First-principles data

Calculations on C26H26S2 in P-1 (at 4 gigapascals) with HSE06+D3(BJ) (remark: doubtful: the cell isn't fully relaxed) yield a theoretical smallest direct gap of 2.865 eV and a hole mass (harmonic mean over directions) of 1.162 m_e.
Calculations on Hg2Zn5S7 in I-4m2 with PBEsol+D3(BJ) yield a theoretical smallest direct gap of 0.948 eV.
With TPSSh, we obtain for MgPb3S4 in C2/m (+1% biaxial strain in the (001) plane) a theoretical smallest direct gap of 1.805 eV.
Calculations on mercury(II) cyanamide (HgCN2) in P2_1/c with hybrid DFT (HSE06) yield a theoretical smallest direct gap of 3.213 eV and a median energy of the optical transitions of 7.788 eV.